DFT results

| compound | symmetry | case | method | remark | result |
|---|---|---|---|---|---|
| a-ZrO2 between two TiN(001) contacts (5.2 extra O/nm²) | - | Zr atom (bonded to 7 O at 1.99 to 2.79 Å; bonded to the added O; 3.6 Å into the amorphous ZrO2 from the electrode's outer plane) at interstitial O (1.7 Å into the amorphous ZrO2 from the electrode's outer plane) in a stack | PBEsol ΔSCF on r2SCAN geometries | atoms' shifts narrowly missed their lab check; one small model of the interface; includes a wider rearrangement of the stack; atoms move off their sites; the oxide's binding energies are probably too high | difference of the Zr 3d binding energy from that of gaseous ZrF4 (the solid's counted from the Fermi level, and the gas's from the vacuum level) -9.62 eV |
| clean Cu(111) surface | - | one impact of a neutral 25 eV Ar atom, θi = 0° from the normal, aim point 0.1 Å off the topmost Cu, impact parameter b = 0.10 Å (top Cu) and 1.36 Å (Cu, 2.1 Å deep), T_slab = 0 K, depth = 0 at the topmost host atom, positive downward | r2SCAN molecular dynamics | one trajectory, not a mean | kinetic energy of the slab (at 1.2 fs) 0.00 eV; kinetic energy of the slab (at 7.1 fs) 0.00 eV; kinetic energy of the slab (at 13 fs) 0.00 eV; kinetic energy of the slab (at 19 fs) 0.01 eV; kinetic energy of the slab (at 25.6 fs) 1.44 eV; kinetic energy of the slab (at 27.1 fs) 3.85 eV |
| alpha-germanium | - | C_i center, total magnetization (μB): 1 for q = +1, 0 for q = 0 | HSE06 | the spin is unsure; such values missed their lab check | emission width at 0 K (electron capture at charge +1) 0.07 eV |
| non-crystalline In2O3 | - | O atom (neighbours In at 2.10 Å (which has 5 O), In at 2.12 Å (5 O), In at 2.30 Å (6 O), In at 2.30 Å (6 O)), sample 4, generated by quenching, no defect introduced, smeared by 1 eV, energy axis anchored to the peak position measured for ZnO | r2SCAN with a full core hole | not checked against measurements; a learned potential made the glass | peak cross-section of the O K-edge absorption (1st of 3 peaks) 1.21 Mb; peak cross-section of the O K-edge absorption (2nd of 3 peaks) 0.74 Mb; peak cross-section of the O K-edge absorption (3rd of 3 peaks) 0.38 Mb |
| β-Si3N4(0001) with 6.0 OH and 6.0 NH per nm² | - | (2,4-dimethylpentadienyl)(ethylcyclopentadienyl)ruthenium adsorbed, 1.50 nm² cell | r2SCAN+rVV10 | the slab has a lower form | shortest distance from the molecule's Ru to the surface's H 2.46 Å; net Bader charge of the adsorbed molecule 0.08 e |
| gas-phase dissociative electron attachment e⁻ + LaHEt2 → LaEt2⁻ (rearranged) + H | - | - | PBE0-D3(BJ)//ωB97X-D3(BJ) | not checked against measurements | thermochemical threshold energy at 0 K 2.37 eV |
| the gas-phase ion-pair formation e⁻ + NMe2 → MeN=CH2⁺ + H⁻ + e⁻ | - | parent molecule: dimethylaminyl radical | B2GP-PLYP-D3(BJ)//ωB97X-D3(BJ) | not checked against measurements | thermochemical threshold energy at 0 K 9.88 eV |
| a-InGaO (In:Ga = 1:1) | - | Ga atom (bonded to 4 O; to 5 O without the defect; 3.56 Å from the defect) at interstitial H (charge +1; as a hydroxyl; nearest metals In at 2.7 Å, In at 2.7 Å, In at 2.7 Å, Ga at 3.0 Å and In at 3.3 Å) | r2SCAN | not checked against measurements; a learned potential made the glass; without the cell's charged background, about 0.2 eV higher per unit of positive charge; with the core hole its sign may differ | initial-state Ga 1s binding-energy shift (relative to its element's mean in the defect-free film) 0.16 eV; initial-state Ga 1s binding-energy shift (relative to the same atom without the defect) 0.28 eV |
| hydroxylated bixbyite Y2O3 (111) slab, 3.1 bridging OH per nm², 3.1 OH per nm² replaced by Cl | - | removal of one surface atom as YCl3(g), 1.94 nm² surface cell | HSE06//r2SCAN+rVV10 | not checked against measurements; an upper bound | removal energy (at the easiest site found, with any ligands taken from the surface) 7.48 eV |
| an isolated pair of neutral N and Os atoms | - | lowest electronic state found, relative to the separate atoms | scalar-relativistic r2SCAN | not checked against measurements | interaction energy (0.2 Å apart) 8347.9 eV; interaction energy (0.25 Å apart) 5118.1 eV; interaction energy (0.3 Å apart) 3332.4 eV; interaction energy (0.35 Å apart) 2232.4 eV; interaction energy (0.4 Å apart) 1538.9 eV; interaction energy (0.45 Å apart) 1092.8 eV |
| electron-impact dissociative attachment of TiCl3Br gas forming TiCl3 and Br⁻ | - | - | PBE0-D3(BJ)//ωB97X-D3(BJ) | not checked against measurements | thermochemical threshold energy at 0 K -0.12 eV |
| F on O's site in amorphous In-Ga-Zn oxide (In:Ga:Zn = 4:2:3) | - | at an O site originally bonded to In at 2.09 Å, In at 2.19 Å, In at 2.24 Å, In at 2.28 Å | r2SCAN | a learned potential made the glass; not checked against measurements; one site in one model | reaction energy of filling the O vacancy (negative if favourable) (from ½F2, charge +2 when empty and +1 when filled, Fermi level at the conduction band minimum) -4.22 eV |
| gaseous TiHF3⁻ | - | doublet, anion of: trifluorohydridotitanium | ωB97X-D3(BJ) | - | zero-point energy 0.291 eV; lowest harmonic wavenumber 107 cm-1; highest harmonic wavenumber 1519 cm-1 |
| a-InZnO (In:Zn = 1:2) | - | O atom (bonded to 1 In and 3 Zn; 3.56 Å from the defect) at interstitial H (charge +1; as a hydroxyl; nearest metals Zn at 2.4 Å, Zn at 2.6 Å, Zn at 2.6 Å, In at 2.7 Å and Zn at 2.8 Å) | r2SCAN | not checked against measurements; a learned potential made the glass; without the cell's charged background, about 0.2 eV higher per unit of positive charge; with the core hole its sign may differ | initial-state O 1s binding-energy shift (relative to its element's mean in the defect-free film) 0.12 eV; initial-state O 1s binding-energy shift (relative to the same atom without the defect) 0.27 eV |
| beta-tantalum hemihydride | C222, no. 21 | r2SCAN-optimized geometry with lattice parameters a < b < c | PBEsol | - | product ρλ of resistivity and mean free path (constant mean free path, along a) 7.68 ×10⁻¹⁶ Ω m²; product ρλ of resistivity and mean free path (constant mean free path, along b) 9.45 ×10⁻¹⁶ Ω m²; product ρλ of resistivity and mean free path (constant mean free path, along c) 9.71 ×10⁻¹⁶ Ω m²; product ρλ of resistivity and mean free path (constant mean free path, from the conductivity's mean over directions) 8.85 ×10⁻¹⁶ Ω m² |
| vacancy of oxygen at the 180-degree domain wall on (010) in polar orthorhombic (Pca21) Hf0.5Zr0.5O2 | - | wall: tetragonal pattern retained and polar layers in register, cation order: alternating planes along c, charge: +2, defect position: (0.25, 0.25, 0.25) in nonpolar parent cell, site: O (CN 4), wall area per defect: 53 Å², wall motion: O stays in its cation tetrahedron | HSE06 on r2SCAN+rVV10 geometries | not checked against measurements; the wall slides freely from some places; uncorrected for its images' field, which can attract the wall | highest overall climb for the wall to pass the defect (easier direction) 0.832 eV; highest overall climb for the wall to pass the defect (harder direction) 0.884 eV |
| iridium | Fm-3m, no. 225 | under uniaxial tension along [221], all other stress components relaxed | PBEsol | past the first instability in r2SCAN | true tensile stress (at 12.5% tensile strain) 33.3 GPa |
| uncovered Mo(110) vs. NH2/NH-terminated amorphous Si3N4 (4.3 and 4.3 per nm² respectively) | - | initial uptake of Mo(CO)6 after the inhibitor butanoic acid (100 Pa; a full layer wherever it stays), 10 Pa precursor partial pressure | transition-state theory on rev-vdW-DF2//r2SCAN+rVV10 (no better than guessing on published processes) | this method missed its lab check on sticking probabilities; first steps on ideal surfaces, not a film's selectivity; one patch of a glass that a learned potential made; the slab has a lower form; this approach missed its lab check on selectivity; uptake on Mo(110) is rough | log10 of the uptake rate on Mo(110) over that on Si3N4 (150 °C) -8.1; log10 of the uptake rate on Mo(110) over that on Si3N4 (250 °C) -7.2 |
| clean Rh(111) surface | - | surface Rh atom (bonded to 9 Rh, and to Si of the adsorbate; level with the adsorbate-free surface's top heavy atom) beside intact adsorbed SiH(NMe2)3, adsorption density 1.01 nm⁻² | r2SCAN+rVV10 | partly dissociated, with a bond stretched by over 18%; at best metastable, as a reacted form is lower | shortest bond length Rh-Rh 2.64 Å; longest bond length Rh-Rh 2.76 Å; bond length Rh-Si (to the adsorbate) 2.29 Å |
| A15 Mo3Sn | Pm-3n, no. 223 | - | RPBE | not checked against measurements | Fermi surface area summed over both spins 30.2 Å⁻²; mean Fermi velocity 5.30 ×10⁵ m/s; density of states at the Fermi level 0.618 states/(eV atom) |
| Li interstitial impurity inside a free-standing trigonal-prismatic (2H) MoSe2 monolayer | - | - | r2SCAN+rVV10 | the same atoms are lower as another defect; not checked against measurements | formation energy when neutral (from bcc Li) 2.72 eV |
| O/RuAl(110) with 8.0 O atoms nm⁻² adsorbed on the originally clean surface | - | removal of one surface atom as AlO(g), 1.00 nm² surface cell | RPBE//r2SCAN+rVV10 | not checked against measurements; a rebuilt layer, which a real surface needn't reach; an upper bound; r2SCAN+rVV10's magnetism here may be an artefact | removal energy (at the easiest site found, with any ligands taken from the surface) 6.83 eV |
| Al-terminated Al3Ti(110) surface with one Al atom at 1.1 Å depth replaced by B | - | off-site relaxation of B | r2SCAN+rVV10 on rescaled rev-vdW-DF2 geometries | the same calculation in rev-vdW-DF2 missed its lab check on pure metals | substitution energy (B taken from gaseous BH3 minus 3/2 H2, Al returned to solid Al) 1.13 eV; segregation energy (from the like site 4.0 Å deep, negative if this site is favored) 0.62 eV |
| interstitial H at the asymmetric 70° grain boundary (10 -6 -4 1)/(8 -6 -2 -9) in hcp Ru | - | site ranked 80 of 112 from the most stable by a learned potential, 0.99 solute atoms per nm² | r2SCAN | not checked against measurements | segregation energy from its most stable site in bulk Ru (negative if bound) 0.32 eV |
| LiPd | P-6m2, no. 187 | r²SCAN geometry | LAK + Boltzmann transport with a constant mean free path | the same calculation in r2SCAN missed its lab check; so anisotropic that a polycrystal's value can lie far from the mean | apparent carrier density from the size of the mean Hall coefficient at 295 K 3.10 ×10²² cm⁻³; Hall mobility at 295 K per nm of mean free path 1.65 cm²/(V s) |
| vacant O site near the boundary between non-crystalline SiO2 and non-crystalline InGaZnO4 (model 2) | - | a-InGaZnO4 side of interface 2, d = 3.4 Å | r2SCAN | one site in one model; a metastable level in HSE06; the glass itself may hold the carrier; includes a wider rearrangement of the stack; a lower structure may be missing; the same calculation in HSE06 missed its lab check | transition level above valence band of amorphous InGaZnO4 (+2/+1) 1.49 eV |
| 4H-carborundum | P63mc, no. 186 | Sr_Si center, 4H polytype, quasicubic silicon site, -2 charge state, without phonon-electron scattering, orientational average | PBEsol (partly with r2SCAN force constants) + T-matrix and Boltzmann transport | the same calculation in r2SCAN missed its lab check on dopants that give free carriers; the defect's scattering is probably a little low; may not be converged in the phonon mesh; from a small supercell, whose images affect the defect strongly | threshold defect concentration (lowering the lattice thermal conductivity at 300 K by 10%) 1.8e+18 cm⁻³; threshold defect concentration (lowering the lattice thermal conductivity at 300 K by 50%) 3.3e+19 cm⁻³ |
| LuIrSn | P-62m, no. 189 | r²SCAN geometry | r2SCAN + Boltzmann transport with a constant mean free path | not checked against measurements | transverse orbital magnetoresistance Δρ/ρ (averaged over three axes, with field times mean free path at 100 T nm) 1.5 %; transverse orbital magnetoresistance Δρ/ρ (averaged over three axes, with field times mean free path at 1000 T nm) 33 %; longitudinal orbital magnetoresistance Δρ/ρ (averaged over three axes, with field times mean free path at 100 T nm) 0.73 %; longitudinal orbital magnetoresistance Δρ/ρ (averaged over three axes, with field times mean free path at 1000 T nm) 14 % |
| dissociation of adsorbed Nb(CH3)Cl2 into Nb(CH3)Cl* and Cl* on Si-terminated NbSi2(10-12) | - | - | harmonic transition-state theory on optB88-vdW//rev-vdW-DF2 | the same calculation in rev-vdW-DF2 missed its lab check on barriers; the surface itself rearranges | log10 of the forward rate constant in s⁻¹ (200 °C) 7.3; log10 of the forward rate constant in s⁻¹ (300 °C) 8.3; log10 of the forward rate constant in s⁻¹ (400 °C) 9.0 |
| bismuth atom replacing tungsten in a free-standing 2H-WSe2 monolayer | - | - | HSE06 | may be a broken-symmetry spin state; such sites, shapes and spins missed their lab check | net spin moment (charge -1) 0.0 μB |
| TiO2:Ga (rutile, 2 Ga_Ti + 1 V_O in 8 f.u.) | - | lowest-energy site configuration examined, film of (001) orientation biaxially strained to +2%, P1 space group, axes as in ideal rutile with b ≥ a, single domain at 0 K with the cell held fixed | r2SCAN+rVV10 with PBEsol's Born charges and ε∞ | this method missed its lab check; the cell is polar, so this may be a frozen ferroelectric's response; undoped rutile TiO2 comes out much too soft | lowest principal static permittivity 49.5; middle principal static permittivity 88.4; highest principal static permittivity 131 |
| gaseous TaMe⁺ | - | quartet, cation of: methyltantalum | ωB97X-D3(BJ) | - | zero-point energy 0.904 eV; lowest harmonic wavenumber 415 cm-1; highest harmonic wavenumber 3105 cm-1 |